First-principles data

- BaTaNbF6 [P312, trigonal]: HISS+SOC volume 15 Å³ per atom
- VNbMoP3 [R3], -1.6% biaxial strain in the (0001) plane: DFT-r2SCAN volume 14 Å³ per atom